DFT results

When Si$_2$CN$_4$ [No. 41] (-2% (001) biaxial strain) is calculated with PET-OMAD-S (machine-learned potential), the volume is 12.9 Å³/atom.

We ran GGA-PBE on BiScO$_3$ [No. 99] (under an applied pressure of 16 GPa) and found that its calculated smallest direct gap is 2.075 eV.

When Fe$_2$Co$_3$Pt [No. 65] (-1% strain applied along the [001] axis) is calculated with MACE-MPA-0 (machine-learned potential), the volume is 12.4 Å³/atom.

We ran GGA-PBEsol on ordered KTa$_{0.5}$Nb$_{0.5}$O$_3$ [No. 38] and found that its formation energy is -2.70 eV/atom.